Calculated properties

mBEEF predicts that zinc tungstate (ZnWO₄) (C2, monoclinic) has a computed VBM–CBM gap of 1.42 eV.

HSE06 gives As₇Ga₂In₂Sc₃ (I4mm, tetragonal) a computed VBM–CBM gap of 0.00 eV.

HISS gives CoGe₂Ni₂W (P4mm, tetragonal) a computed VBM–CBM gap of 0.00 eV.

BLYP gives BaIrK₂O₅ (Immm, orthorhombic) a computed VBM–CBM gap of 0.00 eV.

mTASK gives In₆O₁₂W (R3̄, rhombohedral) a computed VBM–CBM gap of 3.80 eV.

PBEsol0 predicts that CS2 (P42/mnm) has a computed VBM–CBM gap of 4.78 eV.

r2SCAN predicts that Cu2InAlSe4 (Aem2) has a computed VBM–CBM gap of 0.00 eV.

HSE03 gives InPt₃ (I4/mmm, tetragonal) (uniaxially strained by +2.4% along [110]) a computed VBM–CBM gap of 0.00 eV. Measurements on unstrained InPt3 (Cu3Au type, Pm-3m) find a band gap of 0 eV (a metal, no gap).

HSEsol predicts that tetragonal iron disilicide has a computed VBM–CBM gap of 0.00 eV. In experiments on FeSi2 (β, Cmce), the band gap is 0.86 eV (quasidirect).

MN12-SX predicts that RbAlP (C2/m) has a computed VBM–CBM gap of 1.57 eV.

AM05 gives NiCuAl2 (Imm2) (+3% biaxial strain in the (001) plane, other dimensions held) a computed VBM–CBM gap of 0.00 eV.

PBEsol gives Ni₇Sb (P6̄m2, hexagonal) a computed VBM–CBM gap of 0.00 eV.

HSE06 predicts that AtI₇Pb₄ (Cm, monoclinic) has a computed VBM–CBM gap of 2.83 eV.

HSE03 predicts that NiRuSi₃V (Pmm2, orthorhombic) has a computed VBM–CBM gap of 0.00 eV.

mTASK gives ordered Ba₀.₂₅Sr₀.₇₅Se₀.₂₅Te₀.₇₅ (Amm2, orthorhombic) a computed VBM–CBM gap of 3.49 eV.

HSE06 predicts that Ag3AuHg2O8 (P-1) (+1% uniaxial strain along [100]) has a computed VBM–CBM gap of 1.98 eV.

HSE06 gives ordered HgS₀.₂₅Te₀.₇₅ (P4̄3m, cubic) a computed VBM–CBM gap of 0.00 eV.

DD-r2SCANH predicts that barium hexafluoronickelate(IV) (BaNiF₆) (R3̄m, rhombohedral) ((0001) plane strained biaxially by +1.5%) has a computed VBM–CBM gap of 5.97 eV.

SCAN+rVV10 predicts that Mg4HgPbSe4Te2 (Cm) (+1.5% biaxial strain in the (010) plane) has a computed VBM–CBM gap of 1.21 eV.

HSE06+D3 predicts that BrCN (P4/nmm, tetragonal) (under an applied pressure of 1.5 GPa) has a computed VBM–CBM gap of 6.35 eV.

HSE06 predicts that FeB-type TiSi (Pnma) has a computed VBM–CBM gap of 0.00 eV. Experimentally, TiSi (Pnma) has a band gap of 0 eV (metallic, no gap).

PBEsol+DMFT gives As₂BaO₈V (C2/m, monoclinic) (biaxially strained by +1% in the (001) plane, cell otherwise fixed) a computed VBM–CBM gap of 0.67 eV.

r2SCAN predicts that Ge₆TiZr₂ (C222, orthorhombic) has a computed VBM–CBM gap of 0.00 eV.

HSE06 gives AlIn₂Sb₃ (I4/mmm, tetragonal) (uniaxial strain ∥ [110]: +3%, transverse dimensions constant) a computed VBM–CBM gap of 0.00 eV.

HISS predicts that Sc2C (P-3m1) (at 4 GPa) has a computed VBM–CBM gap of 0.00 eV.

HSE06 gives HfMoN₆Zr₄ (Pm, monoclinic) (uniaxial strain ∥ [001]: +2.4%, transverse dimensions constant) a computed VBM–CBM gap of 0.00 eV.

PBEsol gives Bi₆O₁₂Ru (R3̄, rhombohedral) a computed VBM–CBM gap of 0.00 eV.

rSCAN predicts that Mg₃MoN₃ (Cmcm, orthorhombic) ((001) plane strained biaxially by -0.8%) has a computed VBM–CBM gap of 0.00 eV.

MS-PBEl predicts that Ag₂Al₅Ta (I4/mmm, tetragonal) has a computed VBM–CBM gap of 0.00 eV.

PBEsol0 gives C₅H₅Br₅ (P2₁/c, monoclinic) (under an applied pressure of 8 GPa) a computed VBM–CBM gap of 5.23 eV.

HSE06 gives FePd₉Ti₂ (P4/mmm, tetragonal) a computed VBM–CBM gap of 0.00 eV.

PBEsol gives BiTh (R3̄m, rhombohedral) (uniaxially strained by -1% along [0001]) a computed VBM–CBM gap of 0.00 eV.